Simulation summary

formula, space group, functional, calculated band gap [eV]
monoclinic C12H18O4, "Cc, monoclinic", HSE, 4.7
rhombohedral IrNiCu2O6, "R3, rhombohedral", HSE, 0.7
monoclinic CrBiO4Cl, "C2/m, monoclinic", r²SCAN, 2.3
monoclinic NiKRbBr4, "P2_1/m, monoclinic", HSE, 3.4
BaGa2TiO6, C2/c, HSE, 4.8
monoclinic Ti4FeTe8, "C2/m, monoclinic", HSE, 0.0
orthorhombic CoV2O6·2H2O, "Pnma, orthorhombic", HSE, 3.2
triclinic Np2Li6O7, "P-1, triclinic", r2SCAN+U, 2.1